Na2CaZrSe4 in P2/m, #10 by r2SCAN+rVV10 shifted to the HSE06 gap → calculated absorption onset energy minus bandgap 0.21 eV, direct-transition absorption onset at α = 10 × 10⁴ cm⁻¹ 2.82 eV, optical absorption coefficient for vertical transitions at a wavelength of 589 nm 2.8 per μm, maximum theoretical PV efficiency for a 0.5-micrometer-thick absorber (direct absorption only) 24.5 %
Sm2SeO6 in P21/c, #14 by r2SCAN shifted to the HSE06 gap → principal index of refraction at λ = 589 nm with vibration direction 3° from c 1.94, refractive index n for 589 nm light polarised nearly normal to the b–c plane 1.97, index of refraction along b at a wavelength of 589 nm 1.98
LuNi2Al3 in P6/mmm, #191 by r2SCAN → spectral width of the indefinite-permittivity range 0.00 eV, average interband ε₂ between 800 and 2500 nm 39
Sr2Ti2As2OF2 in I4/mmm, #139 by r2SCAN → K_0 81 GPa